DFT results

| compound | space group | system | method | calculated band gap [eV] |
|---|---|---|---|---|
| Fe6GeSi | P4/mmm | +1% biaxial strain in the (001) plane | PW91 | 0.0 |